[DFT (r2SCAN)] orthorhombic CsBa2CrTe4 [C222_1]: mass density = 5.00 g cm⁻³, decomposition energy (negative if stable) = 164 meV per atom, cohesive energy = 3.46 eV atom⁻¹